DFT results

When orthorhombic Mg2SiO4 (100) covered by orthorhombic Cu2SnTe3 (121) is calculated with r2SCAN+rVV10, the shortest interatomic distance across the interface is 2.29 Å and the interface dipole Δ is 1.43 eV.
When delafossite CuCrO2 (11-20) covered by hexagonal Zn (0001) is calculated with r2SCAN+rVV10, the shortest interatomic distance across the interface is 2.04 Å and the interface dipole Δ is 0.16 eV.